Computed values

1. monoclinic zirconia, point defect Bi_Zr, charge -1, atom: Zr with 7 O at 2.00 to 2.27 Å, 4.0 Å from the defect: r2SCAN ΔSCF (remark: such values missed their lab check, which had only other elements) Zr 3d XPS chemical shift relative to the defect-free host -0.30 eV, initial-state Zr 3d binding-energy shift with respect to the pristine crystal -0.25 eV, final-state term of the Zr 3d CLS (referenced to the defect-free bulk) -0.05 eV